First-principles data

CdCu2Se3SiTe (Cm, monoclinic) was studied in DFT-HSE06, where its calculated band gap equals 1.38 eV. Within DFT-r2SCAN, Hf3MnN5Sc (Cm, monoclinic) is found to have a largest atomic moment of 3.96 μB, a magnetisation of 0.00 T, a size of the spin polarisation at Fermi level of 0.00 % and a lead of parallel spins over the best other order of -46.8 meV per magnetic atom. Within DFT-r2SCAN, CaF2NRbSr (P3m1, trigonal) is found to have a density of 3.97 g/cm³, an energy above competing phases of 55 meV/atom and a cohesive energy of 4.23 eV/atom. Within the study of adsorption in HSE06 (starting from r²SCAN's structures), the (1 0 0) face of La6N2SnZn (Fm-3m, cubic) is found to have an adsorption energy of H by HSE06 of -0.98 eV, an adsorption energy of N by HSE06 of -2.44 eV and an adsorption energy of H less that of N by HSE06 of 1.46 eV. Within DFT-r2SCAN, the (0001) surface of K2Ca(SO4)2 (R-3m) is found to have a surface energy of 0.24 J/m2. Within DFT-r2SCAN, Ta48ReSi15 (P1) is found to have a formation energy of -0.44 eV/atom. Within DFT-r2SCAN, NiSb3Y3 (P3m1, trigonal) is found to have a density of 6.22 g/cm³, an energy above competing phases of 16 meV/atom, a cohesive energy of 4.73 eV/atom and a states at Fermi level of 0.14 per eV per atom. CuF6LiSe2Sr4 (P-4m2, tetragonal) was studied in DFT-r2SCAN, where its net magnetic moment equals 0.00 μB/atom. Within DFT-r2SCAN, CdGaLiMgO4 (Pc, monoclinic) is found to have a formation energy of -2.11 eV/atom. Within DFT-r2SCAN, the (001) surface of Ra5Nb10O19 (I4/mmm) is found to have a surface energy of 0.31 J/m2. Within r²SCAN+U, dibarium ferrite (P63/mmc, hexagonal) is found to have a net magnetic moment of 0.00 μB/atom. Within GW (G0W0 from r²SCAN), ZnBe4S5 (P21) (start: r²SCAN) is found to have a calculated band gap of 5.52 eV. The (1 1 0) face of CoGa2Ru (Fm-3m, cubic) was studied in DFT-r2SCAN, where its work function equals 4.74 eV. C7Ta2Zr6 (Fm-3m, cubic) was studied in DFT-r2SCAN, where its shear modulus equals 163 GPa and its Young's modulus equals 397 GPa. Within r²SCAN+rVV10, ZnS (Pa-3) is found to have a formation energy of -0.84 eV/atom. When ZnS (sphalerite, F-43m) is measured, the formation enthalpy is -202.9 kJ/mol (298 K). Within r²SCAN+rVV10, Be2MgTe5Zn2 (C2, monoclinic) is found to have a density of 5.06 g/cm³, an energy above competing phases of 24 meV/atom and a cohesive energy of 3.13 eV/atom. AlLa3Se6 (Cmc21, orthorhombic) was studied in DFT-r2SCAN, where its density equals 5.14 g/cm³, its energy above competing phases equals 6 meV/atom and its cohesive energy equals 5.08 eV/atom. The (010) surface of SrCa3Ti4O12 (Pm) was studied in DFT-r2SCAN, where its surface energy equals 1.24 J/m2. Ba5NiBi2 (Pbam) was studied in DFT-r2SCAN (remark: the magnetic order is undecided), where its largest atomic moment equals 0.13 μB, its magnetisation equals 0.03 T and its size of the spin polarisation at Fermi level equals 48 %. The (1 2 0) face of CoPPt (Pmn21, orthorhombic) (non-spin-polarized) was studied in DFT-r2SCAN, where its surface energy equals 1.58 J/m2. CrMoO4 (C2/m, monoclinic) was studied in r²SCAN+U, where its bulk modulus equals 175 GPa. PbSnTe2 (Pmc21, orthorhombic) was studied in r²SCAN+rVV10, where its density equals 7.31 g/cm³, its energy above competing phases equals 30 meV/atom and its cohesive energy equals 3.25 eV/atom. Within DFT-r2SCAN, Ni2PdTa (I4/mmm, tetragonal) is found to have a shear modulus of 95 GPa and a Young's modulus of 251 GPa. Within DFT-r2SCAN, Nb2Ge (Pnnm) is found to have a bulk modulus of 182 GPa.